Calculated properties

dicesium sodium hexacyanocobaltate (Cs<sub>2</sub>NaCo(CN)<sub>6</sub>) (P2<sub>1</sub>/c) by r2SCAN => average ħω_LO 16 meV
SSc<sub>2</sub>Se<sub>2</sub> (Immm) by r2SCAN => average ħω_LO 41 meV
wurtzite boron nitride by r2SCAN => average ħω_LO 161 meV
MgZn2P2 (P-3m1) by r2SCAN => average ħω_LO 39 meV
AuIrS<sub>2</sub> (P6<sub>3</sub>/mmc) by r2SCAN => average ħω_LO 13 meV
ordered Ba<sub>0.25</sub>Sr<sub>0.25</sub>Ca<sub>0.5</sub>S (Imma) by r²SCAN+rVV10 and r²SCAN => average ħω_LO 38 meV
BaLaCuTeS2 (Cmcm) by r²SCAN+rVV10 and r²SCAN => average ħω_LO 25 meV
K3BP2 (C2/c) by r²SCAN+rVV10 and r²SCAN => average ħω_LO 25 meV
Na2Ga2GeSe6 (Fdd2) by r²SCAN+rVV10 and r²SCAN => average ħω_LO 22 meV
HfLa<sub>2</sub>N<sub>2</sub>Te<sub>2</sub> (I4/mmm) by r2SCAN => average ħω_LO 37 meV
Ba3TaAs3O (Pnma) by r²SCAN+rVV10 and r²SCAN => average ħω_LO 20 meV
Bi2O3 (P21/c) by r2SCAN => average ħω_LO 45 meV
Cu<sub>2</sub>O<sub>11</sub>Ta<sub>4</sub> (C2/c) by r2SCAN => average ħω_LO 61 meV
AgTaP2O6(P2O7) (P212121) by r2SCAN => average ħω_LO 68 meV
Ba<sub>2</sub>InSe<sub>5</sub>Y (Cmc2<sub>1</sub>) by r²SCAN+rVV10 and r²SCAN => average ħω_LO 22 meV
BaSe<sub>4</sub>Y<sub>2</sub> (Pnma) by r²SCAN+rVV10 and r²SCAN => average ħω_LO 27 meV